DFT results

DFT (PBEsol) predicts that a neutral vacant Ga site (site 3 of 4) in Ga4AsSb3 [R3m, no. 160] (32-atom cell) has a mean outward displacement of first-shell atoms from the defect site of -0.362 angstrom and a maximum host-atom displacement of 0.400 angstrom.
r2SCAN meta-GGA predicts that CuRu3 [Pm-3m, no. 221] has a magnetic moment of 0.74 μB per atom.